Simulation summary

pseudobrookite TiSc2O5 by rigid-ion Morse (force field) => softest optical mode frequency at q = 0 (negative if unstable) 105.8 1/cm